gas-phase dissociative electron attachment e⁻ + MgCl(OiPr) → MgCl + OiPr⁻
functional: ωB97M-V//ωB97X-D3(BJ)
remark: not checked against measurements
minimum energy thermochemically required for the reaction at 0 K: 2.39 eV

α-cristobalite SiO₂(101) surface with a single-silanol density of 4.9 nm⁻², reaction O-Hf(NEtMe)2(OH)* + H2O → O-Hf(NEtMe)(OH)2* + HNEtMe (co-reactant's ligand exchange; following O-H* + Hf(NEtMe)4 → O-Hf(NEtMe)3* + HNEtMe and then O-Hf(NEtMe)3* + H2O → O-Hf(NEtMe)2(OH)* + HNEtMe; the grafted Hf is bonded to one O and one OH of the surface), 1.63 nm² surface cell
functional: transition-state theory on rev-vdW-DF2//r2SCAN+rVV10
remark: r2SCAN+rVV10 missed its lab check on barriers; a lower path may exist
log10(rate/s⁻¹) per free site from the gas at 1 Torr, 100 °C: 4.8
log10(rate/s⁻¹) per free site from the gas at 1 Torr, 200 °C: 4.1
log10(rate/s⁻¹) per free site from the gas at 1 Torr, 300 °C: 3.6
log10(rate/s⁻¹) per free site from the gas at 1 Torr, 400 °C: 3.3
log10[k(100 °C)/s⁻¹], starting from the adsorbed state: 5.9
log10[k(200 °C)/s⁻¹], starting from the adsorbed state: 7.2

gaseous SiMe2(SiMe3)⁺, singlet, cation of: dimethyl(trimethylsilyl)silicon
functional: ωB97X-D3(BJ)
r(Si-C) (center to ligand): 1.835 Å
Si-Si internuclear distance: 2.364 Å
C-Si-C angle (at the central atom): 114 degrees
smallest C-Si-Si angle (at the central atom): 121 degrees
largest C-Si-Si angle (at the central atom): 124 degrees

clean monoclinic ZrO₂(1̄11) surface, Si atom (in H2ISi; bonded to 2 H and I, and to O of the surface) of reacted SiH2I2 (split into H2ISi (on O and Zr) and I (on Zr)), adsorption density 0.75 nm⁻²
functional: HSE06 ΔSCF on r2SCAN+rVV10 geometries
remark: not checked against measurements; other products may be lower
Si 2p3/2 BE shift relative to gas-phase SiH₂I₂ (Si bonded to 2 H and 2 I): -1.11 eV

alpha-Al2O3 (R-3c), Bi substitutional on Al, charge 0, atom: O with 4 Al at 1.87 to 2.05 Å, 3.1 Å from the defect
functional: DFT-r2SCAN
ground-state Bader charge of O: -1.67 e
change in O Bader charge relative to the perfect crystal: 0.00 e

gas-phase dissociation ZnCl2(SMe2) → ZnCl2 + Me2S
functional: PBE0-D3(BJ)//ωB97X-D3(BJ)
remark: not checked against measurements
BDE(0 K): 0.81 eV

hexagonal SiC (P6₃mc), extrinsic-type stacking fault on the (0001) plane
functional: LDA on r2SCAN geometries
remark: not checked against measurements
planar fault energy: -42.3 mJ/m²

chlorine at the (001) twist boundary (Σ5) of fcc copper, sitting substitutionally on Cu positions, solute excess counted as 1.56 solute atoms per nm²
functional: r2SCAN + Landauer transport
remark: this method missed its lab check on pure metals' clean boundaries; may not be converged
impurity-induced excess boundary resistance (resistance × area): 0.167 fΩ m²
resistance–area product (RA): 0.325 fΩ m²
mean electron reflection probability: 26.5 %
Landauer G/A: 0.8140 ×10¹⁵ S/m²

SiF₃I* decomposition to SiF₂I* + F* on the Si termination of C49-TiSi₂(021) in the a < c < b cell setting
functional: harmonic transition-state theory on optB88-vdW//rev-vdW-DF2
remark: the same calculation in rev-vdW-DF2 missed its lab check on barriers; a pose with a barely broken bond is lower; the path may rise further; only an estimate, as no saddle converged
base-10 logarithm of the per-site reverse rate constant in s⁻¹ at 300 °C and unit coverages: 5.1

gas-phase dissociation ZnMeEt → ZnMe + C2H5
functional: B2GP-PLYP-D3(BJ)//ωB97X-D3(BJ)
remark: not checked against measurements
BDE(0 K): 2.82 eV

[Zn(HS)(H₂O)₄]⁺ in aqueous solution, trigonal bipyramidal, singlet; ligand, in any protonation state: sulfide
functional: ωB97M-V/SMD//B3LYP-D4 with 12 explicit outer waters
net IAO charge on the outer-sphere waters: 0.42 e

CH₂CHCHCH₂O(ads) → CH₂CHCHCH₂(ads) + O(ads) on the Ru(101̄1) surface
functional: harmonic transition-state theory on rev-vdW-DF2
remark: this method missed its lab check on barriers
log10 of the forward rate coefficient in s⁻¹ at 200 °C: 6.2
log10 of the forward rate coefficient in s⁻¹ at 300 °C: 7.6
log10 of the forward rate coefficient in s⁻¹ at 400 °C: 8.5
base-10 logarithm of the per-site reverse rate constant in s⁻¹ at 300 °C and unit coverages: -0.8